[PBEsol] orthorhombic Ti3IrN [Cmcm, No. 63]: net magnetic moment μ = 0.00 μB per atom
[r2SCAN] β-lead fluoride: crystallographic density D_x = 7.84 g/cm3, cohesive energy of the solid = 4.08 eV/atom; vs observed: density = 7.79 g/cm³ (fluorite, 300 K, X-ray density); PbF2 (phase not stated): cohesive energy = 244.2 kcal/mol
[the RPA on formation and cohesion (on r2SCAN's orbitals)] HfAu3 [Pmmn]: cohesive energy E_coh from ACFDT-RPA = 4.51 eV/atom, formation energy E_f at the RPA level = -0.46 eV/atom
[r2SCAN] half-Heusler MgNiSb: bulk modulus B_0 = 93 GPa
[r2SCAN+U] K2Cu9CdV6O26 [Pm]: formation energy from the elements = -1.70 eV/atom
[G0W0 with spin-orbit coupling] orthorhombic P4Se5 [Pna2_1, No. 33]: calculated band gap = 3.07 eV
[the RPA on the volume (on r2SCAN's orbitals)] monoclinic Li4Ge3 [C2/m, No. 12]: RPA equilibrium volume = 16.89 Å³/atom
[r2SCAN] monoclinic TiTaMo [C2/m, No. 12]: net magnetic moment μ = 0.00 μB per atom
[r2SCAN+rVV10] orthorhombic Pd2S3 [Pmmn, No. 59]: crystallographic density D_x = 4.84 g/cm3, formation energy with respect to competing phases = 85 meV atom⁻¹, cohesive energy of the solid = 3.93 eV/atom
[r2SCAN] tetragonal Fe3Pt4Al [P4/mmm, No. 123]: mean atomic volume = 14.0 Å³/atom
[r2SCAN] orthorhombic Mn6FeCo5 [Immm, No. 71]: net magnetic moment μ = 1.92 μB per atom
[r2SCAN+rVV10] chalcopyrite CdSnSb2: crystallographic density D_x = 5.73 g/cm3, formation energy with respect to competing phases = -5 meV atom⁻¹, cohesive energy of the solid = 2.65 eV/atom, total density of states (TDOS) at E_F = 0.00 per eV per atom
[r2SCAN+U] tetragonal FeIrO4 [I4_1md, No. 109]: net magnetic moment μ = 0.00 μB per atom
[r2SCAN] LiAsTeO6 [P-31c]: net magnetic moment μ = 0.00 μB per atom
[r2SCAN] tetragonal CuCrTeO6 [P4_2nm, No. 102]: net magnetic moment μ = 0.11 μB per atom
[r2SCAN] tetragonal Al2PN [I-42d, No. 122]: net magnetic moment μ = 0.00 μB per atom
[r2SCAN] monoclinic Ca2CuIn3 (001) [Cm, No. 8]: γ_surf = 0.66 J m⁻²
[the RPA on formation and cohesion (on r2SCAN's orbitals)] tetragonal Ag2MgSnS4 [P-42m, No. 111]: cohesive energy E_coh from ACFDT-RPA = 3.30 eV/atom
[r2SCAN+rVV10] trigonal Hg3AsBr3 [P-3m1, No. 164]: formation energy from the elements = -0.40 eV/atom
[r2SCAN, at 300 K with vibrations] tetragonal BaCuSF (barium copper sulfur fluoride) [P4/nmm, No. 129]: equilibrium volume at 300 K (r2SCAN + phonons) = 19.42 Å³/atom
[r2SCAN+rVV10] monoclinic NdSb3Te6 [P2_1/m, No. 11]: formation energy from the elements = -0.51 eV/atom
[HSE06] monoclinic CaSeO3 (calcium selenite) [P2_1, No. 4]: calculated minimum direct band gap = 5.67 eV
[r2SCAN+DMFT at 600 K with a fixed double counting, paramagnetic] orthorhombic La3Ni2Cu3 [Cmcm, No. 63]: band gap of the paramagnetic state from DMFT = 0.0 eV, DMFT quasiparticle mass enhancement m*/m_b = 1.05, largest equal-time local moment ⟨m_z²⟩^(1/2) from dynamical mean-field theory (DMFT) = 0.95 Bohr magnetons, DMFT long-time local moment along one axis in the paramagnetic state, maximum over sites = 0.02 Bohr magnetons
[HSE06] rhombohedral Ca4IrO6 [R-3c, No. 167] (remark: the magnetic order is undecided): net magnetic moment μ = 0.09 μB per atom